Computed values

PdY2Zn16 (R3m)
functional: r²SCAN
L* value: 79
CIELAB a*: 2
b* value: -5
CIELAB chroma: 5

Bi3O7Ta (C2221)
functional: r²SCAN
band-gap shift per unit pressure: -9.8 meV/GPa
calculated hydrostatic deformation potential of the gap (dE_g/dlnV): 1.18 eV
calculated hydrostatic deformation potential of the lowest direct gap (dE/d ln V): -0.07 eV
incompressibility K: 120 GPa

C2I9La5 (P-1)
functional: r²SCAN+rVV10
splitting of the top two valence bands: 0.03 eV

Al4Cr2O12Zn3 (C2/m)
functional: r²SCAN+U
ΔH_f: -2.74 eV/atom